First-principles data

compound  system  theory  remark  BE(Br 3d5/2) relative to E_vac of the surface prior to adsorption (single-line experimental calibration) [eV]
α-cristobalite SiO2(101) with 2.4 OSiMe3 and 2.4 OH per nm²  Br atom (bonded to Ti; one of 4 alike) of intact adsorbed TiBr4, coverage 0.61 per nm²  HSE06 ΔSCF on r2SCAN+rVV10 geometries  its lab check passed, but had no case like this; one of several forms of this termination  74.15